| compound | space group | functional | length of lattice vector a [Å] | cell length c [Å] | mass density [g/cm³] | mean nearest-neighbour distance [Å] | shortest bond length from Zn to its first coordination sphere [Å] | longest Zn bond length in the first coordination shell [Å] | experiment |
|---|---|---|---|---|---|---|---|---|---|
| BaZnO2 | P3121 | HSE06 | 5.887 | 6.727 | 5.791 | 2.110 | 1.930 | 2.027 | a = 5.927 Å (hexagonal, distorted low-quartz type) |